Calculated properties

Q: What does r²SCAN+rVV10 give for a VN(100)/ZrS(001) stack?
A: The work of separation is 0.712 J/m^2, the shortest interatomic distance across the interface is 2.80 Å and the contact potential difference Φ(VN) − Φ(ZrS) is 0.431 eV.

Q: What does r²SCAN+rVV10 give for a ZrCl₂(0001)/YOF(0001) stack?
A: The work of separation is 0.251 J/m^2, the shortest interatomic distance across the interface is 3.05 Å and the interfacial dipole is 0.0467 eV.

Q: What does r²SCAN+rVV10 with HSE06 band edges give for Fm-3m Cu(111) on R-3m Bi2GeTe4(0001) (remark: this method failed a lab check: a barrier's change between two metals on one substrate)?
A: The p-type Schottky barrier height is 0.887 eV.

Task: estimate the r²SCAN result for TbAl₂Ge₂ in P-3m1, no. 164.
Answer: mass per unit volume 5.74 g cm⁻³, decomposition energy (negative if stable) -50 meV/atom and total DOS at the Fermi energy 0.29 per eV per atom

Task: estimate the r²SCAN+rVV10 result for a Na(110)/HfSi₂(021) stack.
Answer: work of separation 1.29 J/m^2, shortest interatomic distance across the interface 2.82 Å and contact potential difference Φ(Na) − Φ(HfSi₂) -1.92 eV

Task: estimate the r²SCAN+rVV10 result for Fm-3m Pd(111) on R-3 ScCl3(0001).
Answer: shortest interatomic distance across the interface 2.64 Å and interfacial dipole 0.581 eV

Task: estimate the r²SCAN+rVV10 with HSE06 band edges result for RbYS₂(11-20) deposited on SrTiO₃(100).
Answer: valence band step from SrTiO₃ to RbYS₂ 1.47 eV and conduction band step from SrTiO₃ to RbYS₂ 1.36 eV

Q: What does r²SCAN+rVV10 give for a K₂MgH₄(001)/BaSnO₃(110) stack, coincidence cell 2?
A: The work of separation is 0.427 J/m^2, the shortest interatomic distance across the interface is 2.53 Å and the interfacial dipole is -1.04 eV.

Q: What does r²SCAN+rVV10 give for a SnS₂(0001)/AgAlS₂(110) stack?
A: The work of separation is 0.175 J/m^2, the shortest interatomic distance across the interface is 2.99 Å and the interfacial dipole is -0.247 eV.

Task: estimate the r²SCAN with HSE06 band edges result for a ScY gate electrode on a-HfO₂ (remark: a learned potential made the glass; doubtful).
Answer: p-type Schottky barrier height 4.58 eV

Task: estimate the r²SCAN+rVV10 result for a V₃Sn(100)/BP(100) stack.
Answer: shortest interatomic distance across the interface 1.99 Å

Task: estimate the r²SCAN+rVV10 result for a HfN(100)/Bi₄Ge₃O₁₂(100) stack.
Answer: shortest interatomic distance across the interface 1.91 Å

Task: estimate the r²SCAN+rVV10 with HSE06 band edges result for BPO₄(100) deposited on CuInS₂(110).
Answer: valence band step from CuInS₂ to BPO₄ -6.55 eV and conduction band step from CuInS₂ to BPO₄ 1.90 eV

Q: What does r²SCAN+rVV10 with HSE06 band edges give for a Mg(10-10)/Ag₂BaSnSe₄(001) stack, coincidence cell 4 (remark: this method failed a lab check: a barrier's change between two metals on one substrate)?
A: The n-type Schottky barrier height is 0.523 eV and the p-type Schottky barrier height is 0.350 eV.

Task: estimate the r²SCAN result for an amorphous SiO₂/HfO₂ stack with an oxide layer whose cations are 50% niobium and 50% protactinium (remark: a learned potential made the glass).
Answer: change in threshold voltage -0.336 V, increase in stack thickness 3.30 Å and excess energy per cation over the crystalline oxide 0.132 eV

Task: estimate the r²SCAN+rVV10 result for an Au(100)/KBr(100) stack.
Answer: shortest interatomic distance across the interface 3.19 Å and interfacial dipole 1.40 eV

Q: What does r²SCAN give for a Ba/Cd₂SeTe(110) Schottky contact?
A: The interfacial energy γ is -3.56 J/m^2.

Q: What does r²SCAN+rVV10 give for a W₂B(101)/BaSiF₆(11-20) stack (remark: this method failed a lab check: work of separation)?
A: The work of separation is 0.646 J/m^2.

Q: What does r²SCAN+rVV10 with HSE06 band edges give for a Pt(111)/Na₂S(111) stack (remark: this method failed a lab check: a barrier's change between two metals on one substrate)?
A: The n-type Schottky barrier height is 0.936 eV and the p-type Schottky barrier height is 2.65 eV.

Q: What does r²SCAN+rVV10 give for a Na₃P(0001)/hexagonal BN(0001) stack?
A: The work of separation is 0.241 J/m^2, the shortest interatomic distance across the interface is 3.04 Å and the interfacial dipole is 0.371 eV.

Q: What does r²SCAN+rVV10 with HSE06 band edges give for an Al(100)/Ca₄P₂O(001) stack, coincidence cell 2 (remark: this method failed a lab check: a barrier's change between two metals on one substrate)?
A: The n-type Schottky barrier height is 0.625 eV and the p-type Schottky barrier height is 1.41 eV.

Task: estimate the r²SCAN result for indium phosphate (InPO₄) in P6₂22, no. 180.
Answer: mass per unit volume 3.20 g cm⁻³, decomposition energy (negative if stable) 173 meV/atom and cohesive energy (E_coh) 4.94 eV per atom
As measured, InPO4 (Cmcm) has a density of 4.9 g/cm³.

Task: estimate the HSE06 + SOC result for the interface of InₓAl₁₋ₓAs (x = 0.4375) with Al₀.₇₅Ga₀.₂₅As₀.₄₃₇₅Sb₀.₅₆₂₅ (substrate: InAs₀.₃₇₅P₀.₆₂₅(001)).
Answer: conduction band step from In₀.₄₃₇₅Al₀.₅₆₂₅As to Al₀.₇₅Ga₀.₂₅As₀.₄₃₇₅Sb₀.₅₆₂₅ 0.456 eV, valence band step from Al₀.₇₅Ga₀.₂₅As₀.₄₃₇₅Sb₀.₅₆₂₅ to In₀.₄₃₇₅Al₀.₅₆₂₅As -0.354 eV, calculated energy gap of In₀.₄₃₇₅Al₀.₅₆₂₅As 1.38 eV and calculated energy gap of Al₀.₇₅Ga₀.₂₅As₀.₄₃₇₅Sb₀.₅₆₂₅ 1.48 eV

Task: estimate the r²SCAN+rVV10 result for a hexagonal C(0001)/ScGe₂(010) stack.
Answer: work of separation 0.765 J/m^2, shortest interatomic distance across the interface 2.55 Å and contact potential difference Φ(C) − Φ(ScGe₂) 1.36 eV

Q: What does r²SCAN+rVV10 give for a BaAgSb(10-10)/Ca₂Si(100) stack?
A: The work of separation is 1.15 J/m^2, the shortest interatomic distance across the interface is 2.50 Å and the interfacial dipole is 0.750 eV.

Q: What does r²SCAN+rVV10 give for Fm-3m Ag(111) on Pnma SrCO3(001), fit 2?
A: The shortest interatomic distance across the interface is 2.60 Å and the interfacial dipole is 1.34 eV.

Q: What does r²SCAN+rVV10 with HSE06 band edges give for RbDyS₂(0001) deposited on trigonal La₂O₃(0001) (remark: 4f levels left out)?
A: The valence band step from La₂O₃ to RbDyS₂ is 4.15 eV and the conduction band step from La₂O₃ to RbDyS₂ is 2.02 eV.

Q: What does r²SCAN+rVV10 give for a ScB₂(11-20)/Y₃GaO₆(110) stack?
A: The shortest interatomic distance across the interface is 1.47 Å and the interfacial dipole is 1.78 eV.

Task: estimate the r²SCAN+rVV10 result for a CaMg₂As₂(10-11)/RbF(100) stack.
Answer: work of separation 0.504 J/m^2, shortest interatomic distance across the interface 1.96 Å and interfacial dipole 2.54 eV

Task: estimate the r²SCAN+rVV10 result for a Pt(111)/Ni(111) stack.
Answer: work of separation 4.41 J/m^2, shortest interatomic distance across the interface 2.39 Å and contact potential difference Φ(Pt) − Φ(Ni) 0.812 eV

Q: What does r²SCAN+rVV10 give for a LaCrO₃(001)/InAs(110) stack?
A: The work of separation is 0.891 J/m^2, the shortest interatomic distance across the interface is 2.16 Å and the interfacial dipole is -0.249 eV.

Q: What does r²SCAN+rVV10 give for I4/mcm TlInSe2(211) on Fm-3m MgO(100)?
A: The work of separation is 0.509 J/m^2, the shortest interatomic distance across the interface is 2.22 Å and the interfacial dipole is 1.08 eV.